{"formula": "rhombohedral Sc₃Y₂Se₅", "sg": "R-3m", "xc": "isotropic Eliashberg theory in r2SCAN", "isotropic Migdal–Eliashberg critical temperature [K]": 1.3}
{"formula": "tetragonal Tc₄MoSi₃", "sg": "I4/mcm", "case": "spin-orbit: if heavy", "xc": "isotropic Eliashberg theory in r2SCAN", "isotropic Migdal–Eliashberg critical temperature [K]": 13.9}
{"formula": "tetragonal YSi₃", "sg": "I4/mmm", "xc": "isotropic Eliashberg theory in r2SCAN", "isotropic Migdal–Eliashberg critical temperature [K]": 3.6}
{"formula": "tetragonal SnZn₃Sb₄", "sg": "I-42m", "case": "spin-orbit: if heavy", "xc": "Eliashberg theory (on r2SCAN's linear response, with PBEsol's spin-orbit correction)", "isotropic Migdal–Eliashberg critical temperature [K]": 0.3, "anisotropic Eliashberg T_c (r2SCAN, with any spin-orbit correction) [K]": 0.3, "electron-phonon coupling constant λ": 0.46, "logarithmic average phonon frequency ω_log in r2SCAN, including any spin-orbit correction [meV]": 7.9, "Sommerfeld coefficient γ (r2SCAN, SOC-corrected where applicable) [mJ/(mol K²)]": 11.30, "clean-limit λ_L (r2SCAN, SOC-corrected where applicable) [nm]": 65}
{"formula": "cubic Bi₄Ba₃O₁₂", "sg": "Im-3", "xc": "isotropic Eliashberg theory in PBEsol", "isotropic Migdal–Eliashberg critical temperature [K]": 1.8}
{"formula": "tetragonal Nb₄CN₂", "sg": "I4/mmm", "case": "spin-orbit: if heavy", "xc": "isotropic Eliashberg theory in r2SCAN", "isotropic Migdal–Eliashberg critical temperature [K]": 11.5}
{"formula": "tetragonal Hf₂YN₃", "sg": "I4/mmm", "case": "spin-orbit: if heavy", "xc": "Eliashberg theory (on r2SCAN's linear response, with PBEsol's spin-orbit correction)", "isotropic Migdal–Eliashberg critical temperature [K]": 6.4, "anisotropic Eliashberg T_c (r2SCAN, with any spin-orbit correction) [K]": 6.5, "electron-phonon coupling constant λ": 0.69, "logarithmic average phonon frequency ω_log in r2SCAN, including any spin-orbit correction [meV]": 25.3, "Sommerfeld coefficient γ (r2SCAN, SOC-corrected where applicable) [mJ/(mol K²)]": 5.50, "λ_L (clean limit) [nm]": 38}
{"formula": "monoclinic TiZr₃N₄", "sg": "C2/m", "xc": "isotropic Eliashberg theory in r2SCAN", "isotropic Migdal–Eliashberg critical temperature [K]": 12.6}
{"formula": "orthorhombic Cd₅Nb₄Ta", "sg": "Amm2", "xc": "isotropic Eliashberg theory in r2SCAN", "isotropic Migdal–Eliashberg critical temperature [K]": 5.2}
{"formula": "monoclinic Mo₂Nb₂C₃", "sg": "C2/m", "xc": "isotropic Eliashberg theory in PBEsol", "isotropic Migdal–Eliashberg critical temperature [K]": 5.3}
{"formula": "cubic ScO (scandium monoxide)", "sg": "Fm-3m", "xc": "isotropic Eliashberg theory in PBEsol", "isotropic Migdal–Eliashberg critical temperature [K]": 16.9}
{"formula": "orthorhombic Ti₄N₃", "sg": "Cmmm", "xc": "isotropic Eliashberg theory in PBEsol", "isotropic Migdal–Eliashberg critical temperature [K]": 0.7}
{"formula": "tetragonal Tc₅W₂Ge₂", "sg": "I4mm", "xc": "isotropic Eliashberg theory in r2SCAN", "isotropic Migdal–Eliashberg critical temperature [K]": 3.5}
{"formula": "orthorhombic V₃Ta₂Ge", "sg": "Cmcm", "xc": "isotropic Eliashberg theory in r2SCAN", "isotropic Migdal–Eliashberg critical temperature [K]": 6.5}
{"formula": "hexagonal Mg₃B₅C", "sg": "P-62m", "xc": "isotropic Eliashberg theory in r2SCAN", "isotropic Migdal–Eliashberg critical temperature [K]": 1.6}
{"formula": "tetragonal Mo₇V", "sg": "P4/mmm", "xc": "isotropic Eliashberg theory in r2SCAN", "isotropic Migdal–Eliashberg critical temperature [K]": 0.0}